First-principles data

When Al3ZnSc2 in Fmmm, no. 69 is calculated with r2SCAN, the volume per atom is 18.0 Å³/atom.
When the (010) facet of Fe5WP3 in Amm2, no. 38 is calculated with r2SCAN, the vacuum work function is 4.47 eV.
When NaBaB11C in Imm2 is calculated with the RPA on formation and cohesion (on r²SCAN's orbitals), the RPA energy of formation ΔE_f is -0.31 eV per atom and the E_coh (RPA) is 5.41 eV per atom.
We ran r²SCAN+rVV10 on Bi2FeW in P-3m1, no. 164 and found that its ΔE_f is 0.78 eV per atom.
We ran r²SCAN+rVV10 on Mn3MoNbP5 in P63mc, no. 186 and found that its volume per atom is 14.2 Å³/atom.
When LuYCo2C2 in Pmmm is calculated with r2SCAN, the bulk modulus is 140 GPa.
We ran r2SCAN on SnGeC in C2/m and found that its ΔE_f is 0.07 eV per atom.
When the (110) facet of CuAl2-type FeGe2 is calculated with r2SCAN, the specific surface energy is 1.11 J/m^2.
We ran PET-MAD, harmonic, on a structure that the potential relaxed and DFT didn't on NiZnAsBr in R-3m and found that its lowest zone-center optical phonon frequency (MLIP, imaginary shown as negative) is 34 cm⁻¹, its highest Γ-point phonon frequency without LO-TO splitting (machine-learning potential) is 299 cm⁻¹, its MLIP-predicted frequency of the softest cell-doubling mode (negative for an unstable mode) is 9 cm⁻¹, its wavenumber of the largest imaginary mode from a machine-learned force field (written as negative, 0 if absent) is 0 cm⁻¹, its MLIP maximum phonon frequency is 299 cm⁻¹ and its ⟨ω_ph⟩ (ML potential) is 152 cm⁻¹.
We ran r²SCAN+rVV10 on NiV3Sb5 in P1, no. 1 and found that its density ρ is 7.27 g/cm^3, its formation energy with respect to competing phases is 40 meV atom⁻¹, its cohesion energy is 3.96 eV per atom and its density of states at the Fermi energy is 0.25 per eV per atom.
When WMg2Se5 in P1, no. 1 is calculated with r²SCAN+rVV10, the calculated bandgap is 1.05 eV.
We ran r²SCAN+rVV10 on Cs4K4CrO5N9F in P1, no. 1 and found that its density ρ is 3.24 g/cm^3, its formation energy with respect to competing phases is 39 meV atom⁻¹ and its cohesion energy is 4.01 eV per atom.